GaAl₃P₄ (No. 215), B incorporated on the P sublattice, an ordered alloy
functional: DFT (r2SCAN)
remark: the spin is unsure
no. of unpaired electrons for defect charge +1: 3
no. of unpaired electrons for defect charge 0: 2
no. of unpaired electrons for defect charge -1: 1
no. of unpaired electrons for defect charge -2: 0.0
B local moment for q = +1 (PAW sphere): 0.67 μB
B local moment for q = 0 (PAW sphere): 0.46 μB

bare MnO(100) surface, reaction Mn* + SiCl4(g) → [1 Si in Mn's place, with 2 Cl adsorbed]* + MnCl2(g) at a top Mn atom (originally bonded to 5 O), 1.35 nm² cell
functional: r2SCAN+rVV10
remark: not checked against measurements
conversion reaction energy: -1.89 eV

hydroxylated monoclinic HfO2(-111), with 2.3 terminal OH, 2.3 bridging OH and 2.3 H2O per nm², Cl atom (in Cl3Si; bonded to Si, and to Hf of the surface; one of 2 alike) of reacted SiCl4 (split into Cl3Si (on Hf and O) and Cl (with no bond to the surface)), coverage 0.76 per nm²
functional: PBEsol ΔSCF on r2SCAN+rVV10 geometries
remark: not checked against measurements; other products may be lower
Cl 2p3/2 core-electron binding energy shift (ΔCEBE) relative to Cl bound to Si in an isolated SiCl₄ molecule: -2.60 eV

added Rh atom in a-TeO₂, charge -1, Fermi level at mid-gap, mean over cells' lowest sites
functional: DFT (r2SCAN)
remark: not checked against measurements; a learned potential made the glass
E_sol (ref. bulk Rh): 0.99 eV
solution energy with a gas-phase Rh atom as reference: -4.42 eV

the reaction NiCp(NO)* → Ni(NO)* + (Cp)* on Ni/Si-terminated NiSi(010) (axes b < a < c)
functional: RPBE//rev-vdW-DF2
remark: no saddle, and the path may rise further
Ea along the proposed path (from the adsorbed reactant): 0.96 eV
E_max(proposed path) − E(gas-phase reactant): -0.37 eV

sinoite (disilicon dinitride oxide), Al–N complex (Al_Si–N_O), in its lowest form at each charge
functional: DD-r2SCAN
remark: the pair may not be bound; not checked against measurements
(-1/-2) level relative to the valence band maximum: 4.55 eV
rate of change with pressure of ET − EV for the (-1/-2) level: 3 meV/GPa
pressure coefficient of EC − ε(-1/-2): 60 meV/GPa

amorphous As2Se3, reaction Se-Se + HCl → Se-Cl + H-Se of one molecule with one Se-Se bond, at one 2.33 Å bond picked as typical, with the attacked Se bonded to 1 Se and 1 As, and the leaving Se to 1 Se and 1 As at an angle of 108° to the bond, with the molecule beside it, before it reacts
functional: r2SCAN+rVV10
remark: a learned potential made the glass
q_Bader(attacked Se): -0.15 e
net Bader charge on the departing Se: -0.15 e
Bader charge on the Cl atom of the molecule: -0.41 e
partial charge (Bader) on the transferred H: 0.32 e

tetragonal P42/nmc Hf₀.₅Zr₀.₅O₂ with Ba substituting 6.25% of the cation sites and charge-compensating vacancies on 3.12% of the O sites, clamped to the polar phase's (111) plane at 0% biaxial strain, in its own lowest orientation, one quasi-random Hf15Zr15Ba2O62 cell
functional: r2SCAN+rVV10
remark: the tetragonal cell is distorted, and is tetragonal only on average
CN_eff(Ba): 7.3
average bond length lav of Ba: 2.608 Å
CN_eff(Hf): 6.6
average bond length lav of Hf: 2.133 Å
CN_eff(Zr): 6.7
average bond length lav of Zr: 2.155 Å

the aqueous reaction H2O2 + Al(OH)2(NHAlCl2(H2O))(H2O) → AlCl2(OOH)(H2O) + Al(OH)2(NH2)(H2O), undissociated molecules at 1 mol/L in pure water, no explicit solvent
functional: r2SCAN-D4/SMD//B3LYP-D4
remark: checked against only a few measurements
free-energy change ΔG from reactants to products at 25 °C: -7.9 kJ mol⁻¹

the reaction Ti(cyclo[CCHCHCHCH])* → Ti* + cyclo[CCHCHCHCH]* on Al-terminated γ-TiAl(110) precovered with 15.3 Al per nm², 1.37 nm² cell
functional: harmonic transition-state theory on optB88-vdW//rev-vdW-DF2
remark: the same calculation in rev-vdW-DF2 missed its lab check on clean surfaces' barriers; the barrier may be far too high, as the path may not begin at the reactant's lowest pose; only an estimate, as no saddle converged
log10 of the site-normalized backward rate constant in s⁻¹ at unit coverages, 300 °C: 11.7

non-crystalline Ga-Zn oxide of metal composition Ga:Zn = 1:5, O atom (bonded to 2 Ga and 1 Zn; 3.64 Å from the defect) at interstitial H (charge -1; as a hydroxyl; nearest metals Zn at 2.5 Å, Zn at 2.5 Å, Zn at 2.6 Å, Zn at 2.6 Å and Zn at 2.9 Å)
functional: LAK on r2SCAN geometries
remark: such values missed their lab check; a learned potential made the glass; it may ionize in a larger cell; metals trap two of the electrons, and in HSE06 such forms are almost never as stable as charge +1; includes a lasting rearrangement of the glass
¹⁷O quadrupole coupling constant (C_Q): 5.02 MHz

CuAu-I GaAlAs₂, Re incorporated on the Ga sublattice, an ordered alloy
functional: DFT (r2SCAN)
remark: the spin is unsure
no. of unpaired electrons for defect charge +2: 2
no. of unpaired electrons for defect charge +1: 1
no. of unpaired electrons for defect charge 0: 0.0
no. of unpaired electrons for defect charge -1: 1
Re local moment for q = +2 (PAW sphere): 1.49 μB
Re local moment for q = +1 (PAW sphere): 0.78 μB

glassy CaMgSi₂O₆, reaction Ca-O + HF → Ca-F + H-O of one molecule with one Ca-O bond, at one 2.36 Å bond picked as typical, with the attacked Ca bonded to 6 O, and the leaving O to 1 Si, 1 Mg and 1 Ca at angles of 104° and 129° to the bond
functional: PBE0-D3(BJ) on r2SCAN+rVV10 geometries
remark: a learned potential made the glass
theoretical supercell bandgap at the Γ point prior to insertion of the molecule: 6.39 eV
theoretical HOMO–LUMO gap of the reactant-complex cell at Γ: 6.49 eV

reaction ScBr3* + Si* → ScBr2* + SiBr* on Sc/Si-terminated ScSi(010) (axes c < a < b)
functional: RPBE//rev-vdW-DF2
transition-state energy relative to the separately adsorbed reactants: 1.84 eV

non-crystalline Ga₂O₃, O atom (of a hydroxyl; neighbours Ga at 1.86 Å (which has 4 O), Ga at 1.95 Å (5 O); H at 1.009 Å; 1.01 Å from the defect) at an O vacancy holding two H (charge +2; as one H on metal and a hydroxyl; the missing O was bonded to 3 Ga; nearest metals Ga at 1.7 Å, Ga at 2.1 Å, Ga at 2.9 Å, Ga at 3.3 Å and Ga at 3.4 Å)
functional: DFT (r2SCAN)
remark: such values missed their lab check; a learned potential made the glass
¹⁷O quadrupole coupling constant (C_Q): 5.36 MHz
asymmetry ηQ of the quadrupole coupling tensor: 0.55

gaseous WCl5(NiPr2), name: pentachloro(diisopropylamido)tungsten
functional: ωB97X-D3(BJ)
Hirshfeld charge on W: 0.58 e
minimum Hirshfeld charge on a single Cl atom: -0.20 e
highest q_Hirshfeld among the Cl atoms: -0.11 e
Hirshfeld charge on the diisopropylamido ligand: 0.11 e